Calculated properties

crystal & space group & system & method & remark & result \\
\hline
Ga2LuAlO6 & R3 & - & GGA-PBE & - & θ$_D$ from elastic constants 511.7 K \\
Nb7MoN8 & Pmm2 & -0.8% biaxial strain in the (010) plane & GGA-PBE & - & average DOS within approximately ±0.4 eV of the Fermi level 0.214 states/eV per atom; ΔE vs. the undeformed cell 3.024 meV atom⁻¹; average in-plane normal stress (+ tensile, − compressive) -5.675 GPa \\
Cd7S2Se5 & Immm & Immm order with 29% unlike pairs & PET-MAD-S 1.6 (machine-learned potential) & - & E$_{form}$ -0.68 eV/atom \\
AsCl$_2$CsSr$_2$ & P-6m2, hexagonal & - & PW91 & - & frequency of the lowest Γ-point optical mode (negative values denote imaginary frequencies) 28.12 cm-1 \\
BaPbTi2O6 & I4mm & - & GGA-PBE & - & average volume per atom 14.2 Å3/atom \\
MgZn & P-6m2, hexagonal & +1.5% (0001) biaxial strain & GGA-PBEsol & without LO-TO splitting & top zone-centre optical mode 299 cm-1 \\
FeS$_4$Ta & P-6m2, hexagonal & - & PBE+D3(BJ) & - & average volume per atom 17.3 Å3/atom \\
Cu$_2$Se$_2$Tl & I4/mmm, tetragonal & +3% [100] uniaxial strain & GGA-PBEsol & - & calculated bandgap 0.00 eV \\
Cu6GaSn & Pmm2 & -1.6% biaxial strain in the (001) plane & GGA-PBEsol & - & average volume per atom 12.8 Å3/atom \\
GaIn$_3$Te$_4$ & I422, tetragonal & +3% (001) biaxial strain & PET-MAD-S 1.6 (machine-learned potential) & - & ΔE vs. the undeformed cell 6.930 meV atom⁻¹; average in-plane normal stress (+ tensile, − compressive) 1.108 GPa \\
MoRu & P3m1, trigonal & keeping the RuNi lattice & GGA-PBE & - & ρλ figure of merit for c-axis transport 8.899 10⁻¹⁶ Ω m² \\
CeOTe & F-43m & - & GGA-PBEsol & without LO-TO splitting & top zone-centre optical mode 187 cm-1 \\
GeSiW & Cmmm, orthorhombic & +1.2% (001) biaxial strain & GGA-PBE & - & maximum distance from Si to its first-shell neighbors 2.775 Å; strain component in the direction normal to (001) -0.410 % \\
NbSi$_6$Ta$_2$ & C222, orthorhombic & - & GGA-PBE & - & average DOS within approximately ±0.2 eV of the Fermi level 0.349 states/eV per atom \\
Al$_8$Au$_4$GdSi & I4/mmm, tetragonal & - & PBE+U & - & maximum site-projected spin moment 6.920 Bohr magnetons \\
HfNi$_2$Si$_4$Zr & Pm, monoclinic & +0.75% (001) biaxial strain & GGA-PBE & - & calculated bandgap 0.00 eV \\